First-principles data

a single W adatom on two layers of pseudomorphic Rh on Ir(111) by r²SCAN+rVV10 (remark: this method missed its lab check on metal adatoms; the program warned about an electronic state; the slab's magnetism may be an artefact; the added element's arrangement is assumed) => adsorption energy from the free atom (negative if bound) -6.823 eV
single Fe atom adsorbed on clean InP(110) by GGA-PBEsol (remark: the same calculation in r2SCAN+rVV10 missed its lab check on metal adatoms; the adatom is metastable, as it's lower once it enters or rearranges the surface; it lies within the top layers, so is no ordinary adatom; functionals disagree on its spin) => adsorption energy from the free atom (negative if bound) -3.571 eV
a single Au adatom on Nb(110) by GGA-PBEsol (remark: the same calculation in r2SCAN+rVV10 missed its lab check on metal adatoms) => adsorption energy from the free atom (negative if bound) -4.323 eV
single Co adatom on the Al(110) surface by r²SCAN+rVV10 (remark: this method missed its lab check on metal adatoms; the adatom is metastable, as it's lower once it enters or rearranges the surface) => adsorption energy from the free atom (negative if bound) -4.492 eV